crystal  symmetry  functional  average QTAIM atomic volume of Sc [Å^3]  average QTAIM atomic volume of Ag [Å^3]  average QTAIM atomic volume of Al [Å^3]
Ag2 Al1 Sc3  No. 123  DFT-r2SCAN  12.3  27.5  26.6